formula & space group & system & method & result \\
\hline
BiSbNb$_2$O$_8$ & I$\bar{4}$, no. 82 & - & r2SCAN & average ε$_∞$ 6.408; n$_{avg}$ (long-wavelength limit, mean over directions) 2.531; double refraction (n$_e$ − n$_o$) -0.180 \\
EuCu$_2$Sn$_2$ & C2/m, no. 12 & at the lattice parameters of CaCu$_2$Sn$_2$ & r2SCAN+SOC & magnetization M 1.4 μ_B/atom \\
Y$_4$Rh$_4$PbSi$_3$ & I4mm, no. 107 & - & PET-MAD-S 1.6 (machine-learned potential) & min. optical phonon freq. at Γ (imag. as negative) 81.30 cm^-1 \\
LaAuSn & P6$_3$mc, no. 186 & - & HSE06 & volume 26 A^3/atom \\
KRhO2 & Fd-3m & - & PBEsol & B$_0$ 146 GPa \\
L12 FePd$_3$ & - & - & rev-vdW-DF2 & volume 14 A^3/atom \\
ordered Mo$_{0.5}$W$_{0.5}$Si$_2$ & Cmmm, no. 65 & - & HSE06 & density of states within about 0.2 eV of the Fermi energy 0.052 states/eV per atom; Hill-averaged shear modulus G$_H$ 208.9 GPa; E$_{Hill}$ 483.6 GPa; ν$_H$ 0.157; longitudinal acoustic velocity (polycrystalline average) 7.935 km/s; polycrystalline transverse sound velocity 5.061 km/s \\
SrCaMg$_4$In$_2$Sn$_2$ & Amm2, no. 38 & - & PBEsol & density of states within about 0.2 eV of the Fermi energy 0.277 states/eV per atom; Hill-averaged shear modulus G$_H$ 26.68 GPa; E$_{Hill}$ 65.95 GPa; ν$_H$ 0.236; longitudinal acoustic velocity (polycrystalline average) 4.235 km/s; polycrystalline transverse sound velocity 2.489 km/s \\
Au2AgZn & C2/m & - & BEEF-vdW & density of states within about 0.2 eV of the Fermi energy 0.312 states/eV per atom; ⟨v$_F$⟩ 11.17 10⁵ m/s; unscreened plasma energy averaged over polarisation directions 8.162 eV; orientation-averaged ρλ product 9.156 10⁻¹⁶ Ω m² \\
Ca$_4$TeSI$_2$ & P2/m, no. 10 & at the lattice parameters of Ba$_4$TeSI$_2$ & optB88-vdW & computed energy band gap 0.0 eV \\
Cs$_2$KRbO$_4$Cl$_2$ & Cm, no. 8 & - & MACE-MPA-0 (machine-learned potential) & B$_0$ 15 GPa \\
LaScCu2Ga2 & P-3m1 & at a pressure of 3 GPa & r2SCAN & volume 19 A^3/atom \\